PW91 predicts that TaGe (space group Cmmm) has a volume of 19.7 Å³ per atom.

HSE06@PBE gives cubic double perovskite Cs₂NaBiI₆ a calculated band gap of 2.98 eV.